Relaxed structures from a DFT study of MeOH adsorbed on bare tetragonal SrTiO3(001), SrO-ended

They can include metastable forms and reference structures, such as a clean host or a free molecule. Learned potentials proposed many of the starting structures, and made any amorphous part.

A slab (CH4O57Sr24Ti16), relaxed in r2SCAN+rVV10 with the first 40 atoms held:
102
Lattice="11.0046 0 0 0 11.0046 0 0 0 25" pbc="T T F"
O 5.495 0.001 5
O 10.998 0.001 5
O 2.754 2.752 5
O 8.257 2.752 5
O 5.495 5.503 5
O 10.998 5.503 5
O 2.754 8.255 5
O 8.257 8.255 5
Sr 2.751 0.003 5.193
Sr 8.253 0.003 5.193
Sr 5.499 2.754 5.193
Sr 11.001 2.754 5.193
Sr 2.751 5.505 5.193
Sr 8.253 5.505 5.193
Sr 5.499 8.256 5.193
Sr 11.001 8.256 5.193
Ti 5.501 0.002 6.918
Ti 11.003 0.002 6.918
Ti 2.749 2.753 6.918
Ti 8.252 2.753 6.918
Ti 5.501 5.505 6.918
Ti 11.003 5.505 6.918
Ti 2.749 8.256 6.918
Ti 8.252 8.256 6.918
O 4.061 1.313 6.957
O 9.564 1.313 6.957
O 1.31 1.441 6.95
O 6.812 1.441 6.95
O 4.188 4.064 6.958
O 9.69 4.064 6.958
O 1.437 4.192 6.951
O 6.939 4.192 6.951
O 4.061 6.816 6.957
O 9.564 6.816 6.957
O 1.31 6.943 6.95
O 6.812 6.943 6.95
O 4.188 9.567 6.958
O 9.69 9.567 6.958
O 1.437 9.694 6.951
O 6.939 9.694 6.951
O 5.502 0.001 8.905
Sr 8.261 0.002 8.919
Sr 2.746 0.062 8.923
Sr 0 2.747 8.926
O 8.224 2.728 8.889
O 2.739 2.751 8.912
Sr 5.503 2.758 8.918
Sr 2.747 5.454 8.936
O 5.484 5.535 8.918
Sr 8.241 5.509 8.921
O 0.056 5.556 8.924
Sr 5.559 8.248 8.929
O 8.248 8.244 8.911
Sr 10.951 8.258 8.932
O 0.037 10.982 8.919
O 2.699 8.212 8.97
O 9.683 1.429 10.847
O 9.553 4.175 10.754
Ti 2.76 8.263 10.814
O 4.059 9.689 10.845
Ti 5.514 0.006 10.901
O 1.432 1.32 10.89
O 6.931 1.321 10.852
O 4.18 1.437 10.869
Ti 2.749 2.764 10.933
Ti 8.26 2.755 10.874
O 1.322 4.077 10.88
O 6.813 4.072 10.854
O 4.069 4.184 10.868
Ti 5.488 5.505 10.945
Ti 10.995 5.489 10.945
O 6.933 6.826 10.891
O 9.696 6.945 10.887
O 4.169 6.957 10.95
Ti 8.27 8.248 10.937
O 6.822 9.574 10.869
O 9.565 9.694 10.858
Ti 0.004 10.987 10.948
O 1.328 9.549 10.977
O 1.455 6.848 11.114
Sr 8.259 0.018 12.632
Sr 5.525 2.749 12.63
Sr 10.965 2.735 12.645
Sr 8.243 5.449 12.641
Sr 2.8 0.055 12.656
Sr 5.559 8.287 12.666
O 5.523 0.026 12.809
O 10.947 0.035 12.838
O 2.765 2.763 12.84
O 8.262 2.762 12.797
O 10.803 5.306 12.784
Sr 2.714 5.452 12.793
O 5.522 5.459 12.837
Sr 10.977 8.186 12.778
O 8.262 8.277 12.837
O 3.071 8.57 13.022
H 2.576 8.109 13.738
O 1.553 7.009 14.396
H 10.715 7.194 15.368
C 0.729 6.746 15.473
H 0.541 5.667 15.616
H 1.124 7.139 16.425

A slab (CH4O57Sr24Ti16), relaxed in r2SCAN+rVV10 with the first 40 atoms held:
102
Lattice="11.0046 0 0 0 11.0046 0 0 0 25" pbc="T T F"
O 5.495 0.001 5
O 10.998 0.001 5
O 2.754 2.752 5
O 8.257 2.752 5
O 5.495 5.503 5
O 10.998 5.503 5
O 2.754 8.255 5
O 8.257 8.255 5
Sr 2.751 0.003 5.193
Sr 8.253 0.003 5.193
Sr 5.499 2.754 5.193
Sr 11.001 2.754 5.193
Sr 2.751 5.505 5.193
Sr 8.253 5.505 5.193
Sr 5.499 8.256 5.193
Sr 11.001 8.256 5.193
Ti 5.501 0.002 6.918
Ti 11.003 0.002 6.918
Ti 2.749 2.753 6.918
Ti 8.252 2.753 6.918
Ti 5.501 5.505 6.918
Ti 11.003 5.505 6.918
Ti 2.749 8.256 6.918
Ti 8.252 8.256 6.918
O 4.061 1.313 6.957
O 9.564 1.313 6.957
O 1.31 1.441 6.95
O 6.812 1.441 6.95
O 4.188 4.064 6.958
O 9.69 4.064 6.958
O 1.437 4.192 6.951
O 6.939 4.192 6.951
O 4.061 6.816 6.957
O 9.564 6.816 6.957
O 1.31 6.943 6.95
O 6.812 6.943 6.95
O 4.188 9.567 6.958
O 9.69 9.567 6.958
O 1.437 9.694 6.951
O 6.939 9.694 6.951
Sr 8.303 0.005 8.932
O 8.213 2.727 8.919
O 2.748 2.751 8.905
Sr 5.503 2.813 8.923
Sr 10.994 2.753 8.919
O 0.026 5.481 8.889
Sr 2.746 5.509 8.919
O 5.51 5.503 8.912
Sr 8.249 5.498 8.926
Sr 5.502 8.205 8.936
Sr 0.009 8.26 8.921
O 2.765 8.285 8.919
O 8.193 8.306 8.923
O 0.002 10.996 8.911
Sr 2.691 10.999 8.929
O 5.551 10.965 8.97
Ti 5.489 0.009 10.814
O 4.191 1.436 10.846
O 9.571 4.18 10.846
O 9.702 6.926 10.755
O 1.427 1.32 10.87
O 9.69 1.441 10.858
Ti 8.245 2.733 10.948
Ti 2.736 2.757 10.901
O 1.318 4.072 10.852
O 6.817 4.071 10.89
O 4.069 4.189 10.869
Ti 5.501 5.515 10.933
Ti 10.994 5.506 10.874
O 1.437 6.823 10.855
O 6.928 6.827 10.88
O 4.181 6.936 10.869
Ti 8.259 8.24 10.945
Ti 2.762 8.256 10.945
O 1.316 9.577 10.891
O 4.081 9.708 10.949
O 9.558 9.696 10.886
Ti 10.985 11 10.937
O 6.922 1.296 10.978
O 6.795 9.598 11.113
Sr 10.995 2.769 12.632
Sr 2.724 5.5 12.63
Sr 8.289 5.486 12.645
Sr 0.006 8.2 12.642
Sr 2.69 0.033 12.666
Sr 5.45 2.806 12.656
O 10.992 0.023 12.838
O 2.726 2.779 12.809
O 8.307 2.787 12.838
O 5.485 5.513 12.84
O 10.992 5.513 12.797
O 8.452 8.058 12.784
O 2.728 8.211 12.838
Sr 5.536 8.203 12.793
Sr 8.278 10.937 12.778
O 5.179 0.315 13.023
H 5.674 10.859 13.739
O 6.699 9.759 14.396
H 8.543 9.931 15.372
C 7.523 9.483 15.471
H 7.71 8.402 15.601
H 7.129 9.865 16.427

A slab (CH4O57Sr24Ti16), relaxed in r2SCAN+rVV10 with the first 40 atoms held:
102
Lattice="11.0046 0 0 0 11.0046 0 0 0 25" pbc="T T F"
O 5.495 0.001 5
O 10.998 0.001 5
O 2.754 2.752 5
O 8.257 2.752 5
O 5.495 5.503 5
O 10.998 5.503 5
O 2.754 8.255 5
O 8.257 8.255 5
Sr 2.751 0.003 5.193
Sr 8.253 0.003 5.193
Sr 5.499 2.754 5.193
Sr 11.001 2.754 5.193
Sr 2.751 5.505 5.193
Sr 8.253 5.505 5.193
Sr 5.499 8.256 5.193
Sr 11.001 8.256 5.193
Ti 5.501 0.002 6.918
Ti 11.003 0.002 6.918
Ti 2.749 2.753 6.918
Ti 8.252 2.753 6.918
Ti 5.501 5.505 6.918
Ti 11.003 5.505 6.918
Ti 2.749 8.256 6.918
Ti 8.252 8.256 6.918
O 4.061 1.313 6.957
O 9.564 1.313 6.957
O 1.31 1.441 6.95
O 6.812 1.441 6.95
O 4.188 4.064 6.958
O 9.69 4.064 6.958
O 1.437 4.192 6.951
O 6.939 4.192 6.951
O 4.061 6.816 6.957
O 9.564 6.816 6.957
O 1.31 6.943 6.95
O 6.812 6.943 6.95
O 4.188 9.567 6.958
O 9.69 9.567 6.958
O 1.437 9.694 6.951
O 6.939 9.694 6.951
Sr 8.246 0 8.927
Sr 2.754 0.052 8.933
Sr 5.5 2.743 8.919
Sr 0.004 2.763 8.92
O 2.735 2.752 8.912
O 8.224 2.776 8.889
Sr 2.743 5.444 8.928
O 0.032 5.524 8.919
O 5.502 5.507 8.905
Sr 8.257 5.5 8.919
Sr 5.56 8.258 8.923
O 8.248 8.261 8.912
Sr 10.953 8.258 8.936
O 0.053 10.952 8.924
O 5.48 10.972 8.919
O 2.704 8.301 8.97
O 9.676 1.454 10.755
O 4.185 6.947 10.846
Ti 2.756 8.242 10.814
Ti 10.989 0.01 10.946
O 1.441 1.308 10.889
O 6.931 1.319 10.851
O 4.191 1.441 10.858
Ti 2.743 2.732 10.938
Ti 8.253 2.743 10.874
O 1.32 4.07 10.892
O 6.819 4.072 10.851
O 4.068 4.182 10.867
O 9.57 4.193 10.852
Ti -0.001 5.516 10.944
Ti 5.505 5.49 10.901
O 6.938 6.822 10.871
O 9.686 6.938 10.869
Ti 8.26 8.255 10.932
O 6.818 9.57 10.888
O 9.575 9.684 10.879
Ti 5.481 11 10.949
O 1.452 6.834 10.952
O 4.043 9.677 10.974
O 1.341 9.548 11.113
Sr 8.236 0.036 12.65
Sr 5.518 2.745 12.632
Sr 10.946 2.763 12.638
Sr 8.248 5.479 12.63
Sr 2.783 5.443 12.663
Sr 5.553 8.206 12.659
Sr 2.682 0.02 12.784
O 5.535 0.055 12.837
O 10.807 0.203 12.784
O 2.773 2.741 12.839
O 8.263 2.745 12.798
O 5.524 5.479 12.809
O 10.957 5.485 12.838
O 8.26 8.24 12.839
Sr 10.943 8.29 12.787
O 3.067 7.936 13.022
H 2.562 8.385 13.739
O 1.527 9.475 14.396
H 10.683 9.302 15.363
C 0.699 9.75 15.467
H 0.512 10.83 15.6
H 1.088 9.363 16.423

A slab (CH4O57Sr24Ti16), relaxed in r2SCAN+rVV10 with the first 40 atoms held:
102
Lattice="11.0046 0 0 0 11.0046 0 0 0 25" pbc="T T F"
O 5.495 0.001 5
O 10.998 0.001 5
O 2.754 2.752 5
O 8.257 2.752 5
O 5.495 5.503 5
O 10.998 5.503 5
O 2.754 8.255 5
O 8.257 8.255 5
Sr 2.751 0.003 5.193
Sr 8.253 0.003 5.193
Sr 5.499 2.754 5.193
Sr 11.001 2.754 5.193
Sr 2.751 5.505 5.193
Sr 8.253 5.505 5.193
Sr 5.499 8.256 5.193
Sr 11.001 8.256 5.193
Ti 5.501 0.002 6.918
Ti 11.003 0.002 6.918
Ti 2.749 2.753 6.918
Ti 8.252 2.753 6.918
Ti 5.501 5.505 6.918
Ti 11.003 5.505 6.918
Ti 2.749 8.256 6.918
Ti 8.252 8.256 6.918
O 4.061 1.313 6.957
O 9.564 1.313 6.957
O 1.31 1.441 6.95
O 6.812 1.441 6.95
O 4.188 4.064 6.958
O 9.69 4.064 6.958
O 1.437 4.192 6.951
O 6.939 4.192 6.951
O 4.061 6.816 6.957
O 9.564 6.816 6.957
O 1.31 6.943 6.95
O 6.812 6.943 6.95
O 4.188 9.567 6.958
O 9.69 9.567 6.958
O 1.437 9.694 6.951
O 6.939 9.694 6.951
Sr 2.8 0.004 8.936
O 5.505 0.008 8.912
Sr 8.191 0.005 8.924
O 2.693 2.698 8.924
O 8.272 2.717 8.919
Sr 5.506 2.751 8.925
Sr 10.999 2.804 8.932
O 0.012 5.504 8.911
Sr 2.744 5.515 8.92
O 5.528 5.528 8.889
Sr 8.251 5.495 8.919
Sr 0.005 8.196 8.929
O 2.714 8.275 8.919
Sr 5.495 8.252 8.919
O 8.248 8.257 8.904
O 0.044 0.047 8.97
O 4.077 4.203 10.755
O 9.568 9.697 10.845
Ti 10.995 10.994 10.814
Ti 5.489 0.002 10.933
O 6.933 1.318 10.89
O 4.176 1.429 10.876
Ti 8.27 2.747 10.947
Ti 2.763 2.76 10.945
O 1.308 4.059 10.891
O 6.824 4.072 10.851
O 9.563 4.191 10.857
Ti 0.004 5.486 10.937
Ti 5.498 5.495 10.875
O 1.427 6.822 10.892
O 6.932 6.824 10.852
O 4.181 6.942 10.851
O 9.683 6.933 10.866
Ti 8.246 8.242 10.901
Ti 2.748 8.268 10.945
O 6.815 9.575 10.873
O 4.068 9.687 10.869
O 9.708 1.423 10.972
O 1.295 9.586 10.954
O 1.405 1.295 11.114
Sr 5.518 2.789 12.645
Sr 2.804 5.511 12.642
Sr 8.235 5.497 12.632
Sr 5.502 8.229 12.63
Sr 10.969 8.196 12.666
Sr 8.197 10.956 12.656
Sr 2.801 0.04 12.794
Sr 0.063 2.778 12.777
O 8.221 2.805 12.838
O 2.948 2.949 12.784
O 5.489 5.495 12.798
O 10.976 5.495 12.837
O 2.796 8.231 12.838
O 8.228 8.23 12.809
O 5.488 10.994 12.84
O 10.685 10.687 13.022
H 0.143 0.176 13.738
O 1.242 1.2 14.396
H 1.045 3.038 15.377
C 1.505 2.023 15.474
H 2.583 2.222 15.609
H 1.123 1.623 16.427

A slab (CH4O57Sr24Ti16), relaxed in r2SCAN+rVV10 with the first 40 atoms held:
102
Lattice="11.0046 0 0 0 11.0046 0 0 0 25" pbc="T T F"
O 5.495 0.001 5
O 10.998 0.001 5
O 2.754 2.752 5
O 8.257 2.752 5
O 5.495 5.503 5
O 10.998 5.503 5
O 2.754 8.255 5
O 8.257 8.255 5
Sr 2.751 0.003 5.193
Sr 8.253 0.003 5.193
Sr 5.499 2.754 5.193
Sr 11.001 2.754 5.193
Sr 2.751 5.505 5.193
Sr 8.253 5.505 5.193
Sr 5.499 8.256 5.193
Sr 11.001 8.256 5.193
Ti 5.501 0.002 6.918
Ti 11.003 0.002 6.918
Ti 2.749 2.753 6.918
Ti 8.252 2.753 6.918
Ti 5.501 5.505 6.918
Ti 11.003 5.505 6.918
Ti 2.749 8.256 6.918
Ti 8.252 8.256 6.918
O 4.061 1.313 6.957
O 9.564 1.313 6.957
O 1.31 1.441 6.95
O 6.812 1.441 6.95
O 4.188 4.064 6.958
O 9.69 4.064 6.958
O 1.437 4.192 6.951
O 6.939 4.192 6.951
O 4.061 6.816 6.957
O 9.564 6.816 6.957
O 1.31 6.943 6.95
O 6.812 6.943 6.95
O 4.188 9.567 6.958
O 9.69 9.567 6.958
O 1.437 9.694 6.951
O 6.939 9.694 6.951
Sr 2.801 0.006 8.932
O 2.71 2.727 8.919
O 8.249 2.749 8.904
Sr 0.002 2.812 8.923
Sr 5.491 2.753 8.919
O 0.009 5.504 8.912
Sr 2.748 5.498 8.926
O 5.528 5.482 8.889
Sr 8.248 5.509 8.919
Sr 0.001 8.205 8.936
O 2.69 8.305 8.924
Sr 5.511 8.261 8.92
O 8.267 8.284 8.918
O 5.505 10.997 8.911
Sr 8.192 11 8.929
O 0.049 10.966 8.97
Ti 10.992 0.009 10.815
O 9.695 1.437 10.846
O 4.067 4.182 10.846
O 4.201 6.928 10.755
O 6.93 1.319 10.872
O 4.189 1.443 10.859
Ti 2.743 2.733 10.95
Ti 8.238 2.757 10.901
O 1.313 4.069 10.889
O 6.819 4.071 10.851
O 9.569 4.19 10.866
Ti -0.001 5.512 10.932
Ti 5.492 5.505 10.874
O 1.427 6.826 10.884
O 6.941 6.822 10.857
O 9.686 6.938 10.869
Ti 2.758 8.241 10.945
Ti 8.265 8.255 10.943
O 6.818 9.576 10.891
O 4.055 9.697 10.883
O 9.582 9.71 10.946
Ti 5.48 11 10.938
O 1.421 1.295 10.98
O 1.29 9.597 11.113
Sr 5.493 2.771 12.632
Sr 2.786 5.488 12.65
Sr 8.229 5.499 12.631
Sr 5.511 8.199 12.638
Sr 8.191 0.033 12.663
Sr 10.954 2.805 12.66
O 5.487 0.02 12.839
O 2.806 2.791 12.837
O 8.229 2.779 12.809
O 5.489 5.513 12.798
O 10.983 5.51 12.838
O 2.953 8.062 12.784
Sr 0.033 8.195 12.787
O 8.235 8.213 12.838
Sr 2.769 10.935 12.785
O 10.682 0.317 13.022
H 0.126 10.816 13.739
O 1.217 9.781 14.395
H 1.056 7.934 15.365
C 1.503 8.955 15.465
H 2.584 8.77 15.588
H 1.123 9.344 16.424

A slab (CH4O57Sr24Ti16), relaxed in r2SCAN+rVV10 with the first 40 atoms held:
102
Lattice="11.0046 0 0 0 11.0046 0 0 0 25" pbc="T T F"
O 5.495 0.001 5
O 10.998 0.001 5
O 2.754 2.752 5
O 8.257 2.752 5
O 5.495 5.503 5
O 10.998 5.503 5
O 2.754 8.255 5
O 8.257 8.255 5
Sr 2.751 0.003 5.193
Sr 8.253 0.003 5.193
Sr 5.499 2.754 5.193
Sr 11.001 2.754 5.193
Sr 2.751 5.505 5.193
Sr 8.253 5.505 5.193
Sr 5.499 8.256 5.193
Sr 11.001 8.256 5.193
Ti 5.501 0.002 6.918
Ti 11.003 0.002 6.918
Ti 2.749 2.753 6.918
Ti 8.252 2.753 6.918
Ti 5.501 5.505 6.918
Ti 11.003 5.505 6.918
Ti 2.749 8.256 6.918
Ti 8.252 8.256 6.918
O 4.061 1.313 6.957
O 9.564 1.313 6.957
O 1.31 1.441 6.95
O 6.812 1.441 6.95
O 4.188 4.064 6.958
O 9.69 4.064 6.958
O 1.437 4.192 6.951
O 6.939 4.192 6.951
O 4.061 6.816 6.957
O 9.564 6.816 6.957
O 1.31 6.943 6.95
O 6.812 6.943 6.95
O 4.188 9.567 6.958
O 9.69 9.567 6.958
O 1.437 9.694 6.951
O 6.939 9.694 6.951
Sr 2.7 -0.001 8.937
O 2.775 2.732 8.919
O 8.246 2.749 8.905
Sr 0.004 2.756 8.919
Sr 5.493 2.812 8.928
Sr 2.755 5.493 8.92
O 5.494 5.504 8.911
Sr 8.252 5.513 8.919
O 10.983 5.481 8.889
Sr 5.503 8.204 8.932
O 2.796 8.309 8.924
O 8.223 8.289 8.919
Sr 10.997 8.257 8.926
O 0.001 11.001 8.912
Sr 8.312 11.003 8.923
O 5.463 10.96 8.97
Ti 5.509 0.013 10.815
O 6.936 1.31 10.85
O 9.57 4.184 10.847
O 1.421 6.803 10.759
O 9.68 6.936 10.847
Ti 0.01 0.001 10.933
O 1.431 1.319 10.874
O 4.204 1.422 10.95
O 9.689 1.433 10.87
Ti 2.75 2.74 10.945
Ti 8.256 2.766 10.901
O 1.317 4.064 10.855
O 6.819 4.073 10.87
O 4.071 4.186 10.886
Ti 0.001 5.512 10.875
Ti 5.494 5.521 10.937
O 6.94 6.816 10.863
O 4.191 6.949 10.886
Ti 2.735 8.247 10.945
Ti 8.233 8.261 10.948
O 1.321 9.577 10.879
O 9.569 9.69 10.886
O 6.794 9.583 10.977
O 4.092 9.712 11.11
Sr 10.999 2.778 12.63
Sr 2.696 5.495 12.641
Sr 8.27 5.51 12.632
Sr 10.985 8.218 12.646
Sr 8.306 0.05 12.657
Sr 5.531 2.811 12.666
O 0.006 0.013 12.84
O 2.708 2.776 12.838
O 8.279 2.778 12.809
O 0.005 5.511 12.798
O 5.519 5.512 12.838
O 2.554 8.057 12.784
Sr 5.432 8.229 12.777
O 8.287 8.203 12.838
Sr 2.698 10.968 12.793
O 5.814 0.321 13.023
H 5.354 10.831 13.74
O 4.255 9.807 14.397
H 4.446 7.964 15.37
C 3.99 8.98 15.472
H 2.911 8.784 15.607
H 4.374 9.375 16.427

A slab (CH4O57Sr24Ti16), relaxed in r2SCAN+rVV10 with the first 40 atoms held:
102
Lattice="11.0046 0 0 0 11.0046 0 0 0 25" pbc="T T F"
O 5.495 0.001 5
O 10.998 0.001 5
O 2.754 2.752 5
O 8.257 2.752 5
O 5.495 5.503 5
O 10.998 5.503 5
O 2.754 8.255 5
O 8.257 8.255 5
Sr 2.751 0.003 5.193
Sr 8.253 0.003 5.193
Sr 5.499 2.754 5.193
Sr 11.001 2.754 5.193
Sr 2.751 5.505 5.193
Sr 8.253 5.505 5.193
Sr 5.499 8.256 5.193
Sr 11.001 8.256 5.193
Ti 5.501 0.002 6.918
Ti 11.003 0.002 6.918
Ti 2.749 2.753 6.918
Ti 8.252 2.753 6.918
Ti 5.501 5.505 6.918
Ti 11.003 5.505 6.918
Ti 2.749 8.256 6.918
Ti 8.252 8.256 6.918
O 4.061 1.313 6.957
O 9.564 1.313 6.957
O 1.31 1.441 6.95
O 6.812 1.441 6.95
O 4.188 4.064 6.958
O 9.69 4.064 6.958
O 1.437 4.192 6.951
O 6.939 4.192 6.951
O 4.061 6.816 6.957
O 9.564 6.816 6.957
O 1.31 6.943 6.95
O 6.812 6.943 6.95
O 4.188 9.567 6.958
O 9.69 9.567 6.958
O 1.437 9.694 6.951
O 6.939 9.694 6.951
Sr 2.8 0.004 8.936
O 5.505 0.008 8.912
Sr 8.191 0.005 8.923
O 2.693 2.698 8.924
O 8.272 2.717 8.919
Sr 5.506 2.751 8.925
Sr 10.999 2.804 8.932
O 0.012 5.504 8.911
Sr 2.744 5.515 8.92
O 5.528 5.528 8.889
Sr 8.251 5.495 8.919
Sr 0.005 8.196 8.929
O 2.714 8.274 8.919
Sr 5.495 8.252 8.919
O 8.248 8.257 8.904
O 0.045 0.047 8.97
O 4.077 4.203 10.755
O 9.569 9.696 10.845
Ti 10.995 10.994 10.814
Ti 5.489 0.002 10.933
O 6.933 1.318 10.89
O 4.176 1.429 10.876
Ti 8.27 2.746 10.947
Ti 2.763 2.76 10.945
O 1.308 4.059 10.891
O 6.824 4.072 10.851
O 9.563 4.191 10.857
Ti 0.004 5.485 10.938
Ti 5.498 5.495 10.874
O 1.426 6.822 10.892
O 6.932 6.824 10.852
O 4.181 6.942 10.851
O 9.683 6.933 10.866
Ti 8.246 8.241 10.901
Ti 2.748 8.267 10.945
O 6.815 9.575 10.873
O 4.069 9.686 10.869
O 9.708 1.423 10.972
O 1.296 9.586 10.954
O 1.405 1.296 11.114
Sr 5.518 2.788 12.645
Sr 2.804 5.511 12.642
Sr 8.235 5.496 12.632
Sr 5.503 8.228 12.63
Sr 10.969 8.196 12.666
Sr 8.197 10.956 12.656
Sr 2.801 0.038 12.793
Sr 0.064 2.777 12.777
O 8.221 2.805 12.838
O 2.949 2.95 12.784
O 5.489 5.495 12.798
O 10.976 5.494 12.838
O 2.797 8.231 12.838
O 8.228 8.23 12.809
O 5.489 10.994 12.84
O 10.686 10.687 13.022
H 0.143 0.176 13.739
O 1.243 1.199 14.396
H 1.058 3.037 15.38
C 1.514 2.021 15.474
H 2.594 2.214 15.604
H 1.134 1.62 16.429

A slab (CH4O57Sr24Ti16), relaxed in r2SCAN+rVV10 with the first 40 atoms held:
102
Lattice="11.0046 0 0 0 11.0046 0 0 0 25" pbc="T T F"
O 5.495 0.001 5
O 10.998 0.001 5
O 2.754 2.752 5
O 8.257 2.752 5
O 5.495 5.503 5
O 10.998 5.503 5
O 2.754 8.255 5
O 8.257 8.255 5
Sr 2.751 0.003 5.193
Sr 8.253 0.003 5.193
Sr 5.499 2.754 5.193
Sr 11.001 2.754 5.193
Sr 2.751 5.505 5.193
Sr 8.253 5.505 5.193
Sr 5.499 8.256 5.193
Sr 11.001 8.256 5.193
Ti 5.501 0.002 6.918
Ti 11.003 0.002 6.918
Ti 2.749 2.753 6.918
Ti 8.252 2.753 6.918
Ti 5.501 5.505 6.918
Ti 11.003 5.505 6.918
Ti 2.749 8.256 6.918
Ti 8.252 8.256 6.918
O 4.061 1.313 6.957
O 9.564 1.313 6.957
O 1.31 1.441 6.95
O 6.812 1.441 6.95
O 4.188 4.064 6.958
O 9.69 4.064 6.958
O 1.437 4.192 6.951
O 6.939 4.192 6.951
O 4.061 6.816 6.957
O 9.564 6.816 6.957
O 1.31 6.943 6.95
O 6.812 6.943 6.95
O 4.188 9.567 6.958
O 9.69 9.567 6.958
O 1.437 9.694 6.951
O 6.939 9.694 6.951
O 5.485 0.032 8.919
Sr 8.241 0.007 8.92
O 0.057 0.052 8.924
Sr 5.56 2.746 8.928
O 8.247 2.742 8.911
Sr 10.952 2.757 8.932
O 0.036 5.479 8.919
O 5.502 5.502 8.905
Sr 8.261 5.504 8.919
Sr 2.746 5.563 8.923
Sr 0.001 8.249 8.927
O 8.223 8.231 8.889
O 2.738 8.254 8.912
Sr 5.504 8.26 8.919
Sr 2.747 10.957 8.936
O 2.697 2.711 8.97
Ti 2.761 2.76 10.815
O 4.055 4.19 10.845
O 9.686 6.935 10.847
O 9.549 9.68 10.754
Ti 5.488 0.002 10.943
O 6.935 1.322 10.892
O 9.698 1.445 10.885
O 4.171 1.458 10.947
Ti 8.272 2.747 10.938
O 6.82 4.07 10.87
O 9.561 4.196 10.857
Ti 0.005 5.484 10.949
Ti 5.514 5.508 10.901
O 1.435 6.82 10.89
O 6.934 6.821 10.852
O 4.183 6.942 10.867
Ti 2.749 8.264 10.932
Ti 8.261 8.257 10.875
O 1.319 9.577 10.884
O 6.81 9.573 10.856
O 4.065 9.69 10.869
Ti 10.995 10.993 10.945
O 1.325 4.045 10.979
O 1.458 1.342 11.114
Sr 8.259 5.522 12.632
Sr 10.967 8.239 12.65
Sr 5.524 8.251 12.63
Sr 8.241 10.95 12.638
Sr 5.562 2.784 12.663
Sr 2.8 5.556 12.659
Sr 10.983 2.683 12.785
O 8.265 2.773 12.838
O 5.522 5.529 12.809
O 10.946 5.541 12.837
O 2.767 8.262 12.839
O 8.262 8.265 12.798
O 10.799 10.812 12.783
Sr 2.715 10.947 12.788
O 5.516 10.963 12.838
O 3.069 3.067 13.022
H 2.619 2.564 13.739
O 1.53 1.53 14.396
H 1.66 10.686 15.368
C 1.237 0.711 15.47
H 0.153 0.549 15.605
H 1.633 1.094 16.425

A slab (CH4O57Sr24Ti16), relaxed in r2SCAN+rVV10 with the first 40 atoms held:
102
Lattice="11.0046 0 0 0 11.0046 0 0 0 25" pbc="T T F"
O 5.495 0.001 5
O 10.998 0.001 5
O 2.754 2.752 5
O 8.257 2.752 5
O 5.495 5.503 5
O 10.998 5.503 5
O 2.754 8.255 5
O 8.257 8.255 5
Sr 2.751 0.003 5.193
Sr 8.253 0.003 5.193
Sr 5.499 2.754 5.193
Sr 11.001 2.754 5.193
Sr 2.751 5.505 5.193
Sr 8.253 5.505 5.193
Sr 5.499 8.256 5.193
Sr 11.001 8.256 5.193
Ti 5.501 0.002 6.918
Ti 11.003 0.002 6.918
Ti 2.749 2.753 6.918
Ti 8.252 2.753 6.918
Ti 5.501 5.505 6.918
Ti 11.003 5.505 6.918
Ti 2.749 8.256 6.918
Ti 8.252 8.256 6.918
O 4.061 1.313 6.957
O 9.564 1.313 6.957
O 1.31 1.441 6.95
O 6.812 1.441 6.95
O 4.188 4.064 6.958
O 9.69 4.064 6.958
O 1.437 4.192 6.951
O 6.939 4.192 6.951
O 4.061 6.816 6.957
O 9.564 6.816 6.957
O 1.31 6.943 6.95
O 6.812 6.943 6.95
O 4.188 9.567 6.958
O 9.69 9.567 6.958
O 1.437 9.694 6.951
O 6.939 9.694 6.951
Sr 2.799 0.004 8.936
O 5.505 0.009 8.912
Sr 8.192 0.005 8.924
O 2.694 2.697 8.924
O 8.272 2.717 8.919
Sr 5.506 2.751 8.926
Sr 10.998 2.804 8.933
O 0.012 5.505 8.911
Sr 2.743 5.514 8.92
O 5.528 5.529 8.889
Sr 8.252 5.494 8.919
Sr 0.004 8.195 8.929
O 2.715 8.274 8.919
Sr 5.495 8.251 8.919
O 8.249 8.257 8.904
O 0.044 0.048 8.97
O 4.076 4.205 10.754
O 9.567 9.698 10.846
Ti 10.995 10.994 10.814
Ti 5.491 0.002 10.932
O 6.934 1.317 10.889
O 4.177 1.43 10.879
Ti 8.27 2.746 10.949
Ti 2.762 2.761 10.945
O 1.307 4.059 10.888
O 6.822 4.071 10.85
O 9.561 4.192 10.857
Ti 0.004 5.483 10.938
Ti 5.498 5.494 10.874
O 1.427 6.822 10.892
O 6.933 6.823 10.852
O 4.181 6.944 10.852
O 9.684 6.934 10.867
Ti 8.246 8.241 10.901
Ti 2.748 8.267 10.943
O 6.814 9.573 10.871
O 4.067 9.689 10.869
O 9.709 1.423 10.974
O 1.295 9.585 10.952
O 1.407 1.294 11.113
Sr 5.516 2.787 12.65
Sr 2.806 5.514 12.638
Sr 8.233 5.496 12.632
Sr 5.503 8.23 12.63
Sr 10.968 8.194 12.663
Sr 8.199 10.957 12.66
Sr 2.808 0.036 12.787
Sr 0.066 2.771 12.784
O 8.217 2.807 12.837
O 2.945 2.954 12.784
O 5.489 5.495 12.798
O 10.979 5.492 12.839
O 2.795 8.236 12.838
O 8.228 8.23 12.809
O 5.492 10.991 12.839
O 10.685 10.687 13.023
H 0.185 0.131 13.739
O 1.222 1.223 14.396
H 3.076 1.07 15.354
C 2.051 1.506 15.463
H 2.228 2.589 15.595
H 1.67 1.117 16.422
